Computed values

[one-shot HSE06 on r²SCAN+rVV10 orbitals and geometries] self-supporting (100)-cut sheet of tetragonal anatase (I41/amd) TiO₂ made up of 8 layers of cations, (2×1) surface cell of 72 Å², 4 H₂O adsorbed per side (remark: not checked against measurements; sensitive to the arrangement of H; the k-mesh can miss a band edge): ionization energy averaged over both surfaces = 7.42 eV
[LDA] Pca2₁ HfO₂ with 12.5% Nd on cation sites, compensated by vacancies on 3.12% of O sites, σ = 0, single SQS configuration, Hf₂₈Nd₄O₆₂ (remark: not checked against measurements; the polar phase is strongly distorted): Hill average of the bulk modulus, K_H = 222 GPa, shear modulus (Voigt–Reuss–Hill average) = 96 GPa
[HSE06 (partly with r²SCAN force constants) + T-matrix and Boltzmann transport] indium gallium zinc oxide (R3m), tin incorporated on the zinc sublattice, ordered model, q = +2, n_def = 1×10²⁰ cm⁻³, without phonon-carrier scattering (remark: the same calculation in r2SCAN missed its lab check on dopants that give free carriers; the real, disordered material conducts heat much less well): ⟨τ_ph-def⁻¹⟩ at 0.5 THz (mass difference only) = 0.0033 ns⁻¹, ⟨τ_ph-def⁻¹⟩ at 1 THz (mass difference only) = 0.061 ns⁻¹, ⟨τ_ph-def⁻¹⟩ at 1.5 THz (mass difference only) = 0.40 ns⁻¹, ⟨τ_ph-def⁻¹⟩ at 2 THz (mass difference only) = 2.2 ns⁻¹, ⟨τ_ph-def⁻¹⟩ at 3 THz (mass difference only) = 23 ns⁻¹, ⟨τ_ph-def⁻¹⟩ at 4 THz (mass difference only) = 39 ns⁻¹
[RPBE] rocksalt titanium nitride, helium interstitial, ground-state configuration along the migration path (remark: not checked against measurements): principal value of the isotropic elastic dipole tensor, P (positive = expansive) = 10.9 eV